Computed values

- (112)-oriented tetragonal Pt12Ga3Sb surface [P4/mmm]: r²SCAN surface energy 1.58 J/m2
- Ac3NbO7 [Cmm2], (110) surface: r²SCAN surface energy 0.87 J/m2
- CoNiSi4 [R-3m], (11-20) surface, no spin: r²SCAN surface energy 1.73 J/m2
- (221)-oriented monoclinic CuGaTeSe surface [Cc]: r2SCAN+rVV10 surface energy 0.56 J/m2